When YbHf2H7 (I4mm) is calculated with r2SCAN meta-GGA, the bare intraband plasma frequency ħω_p is 2.94 eV, the unscreened plasma energy (minimum over polarisation directions) is 0.37 eV, the position of the lowest plasmon resonance is 19.23 eV, the solar-weighted absorptance of an optically thick sample is 51 %, the luminous transmittance of a 10 nm thick film is 39 % and the width of the energy range where the principal components of Re ε differ in sign is 0.05 eV.